First-principles data

RhMgAgH$_{6}$ (F$\bar{4}$3m, No. 216)
functional: DFT (PBEsol)
static dielectric constant: 17.0

CsTlO2 (R-3m), -1.5% biaxial strain in the (0001) plane
functional: DFT (PBEsol)
static dielectric constant: 16.1

RbCl$_{2}$F (P4/mmm, No. 123)
functional: DFT (PBEsol)
static dielectric constant: 47.0

TaIrO$_{4}$ (I4$_{1}$md, No. 109)
functional: DFT (r2SCAN)
static dielectric constant: 23.0

ZnBe$_{3}$S$_{2}$Se$_{2}$ (R3m, No. 160)
functional: DFT (PBEsol)
static dielectric constant: 8.3

BAl2N3 (Cc)
functional: DFT (r2SCAN)
static dielectric constant: 9.1

HgZn4Te5 (Imm2)
functional: DFT (PBEsol)
remark: doubtful
static dielectric constant: 13.5

SrCAs2 (R-3m)
functional: DFT (PBEsol)
remark: doubtful
static dielectric constant: 18.5

CdIn2SnO6 (R3), -1.5% uniaxial strain along [1-100]
functional: DFT (PBEsol)
remark: doubtful
static dielectric constant: 13.1

Au$_{2}$BaO$_{2}$ (I4$_{1}$/amd, No. 141)
functional: r2SCAN+D3(BJ)-ATM
static dielectric constant: 17.3

Pb$_{2}$Cs$_{2}$BrCl$_{5}$ (Cm, No. 8)
functional: DFT (r2SCAN)
static dielectric constant: 18.4

HfBaN$_{2}$ (I$\bar{4}$2d, No. 122)
functional: DFT (PBEsol)
static dielectric constant: 15.7

CaRbCsH$_{4}$ (I4mm, No. 107)
functional: DFT (PBEsol)
static dielectric constant: 9.5

CaHe$_{2}$SnF$_{6}$ (Fm$\bar{3}$m, No. 225)
functional: DFT (r2SCAN)
static dielectric constant: 4.6

BaN4Sn2Sr (I-4, No. 82), uniaxially strained by -1% along [110]
functional: DFT (PBEsol)
remark: doubtful
static dielectric constant: 17.1

Zn$_{3}$BeTe$_{4}$ (P$\bar{4}$m2, No. 115), -2.4% biaxial strain in the (100) plane
functional: DFT (r2SCAN)
static dielectric constant: 9.7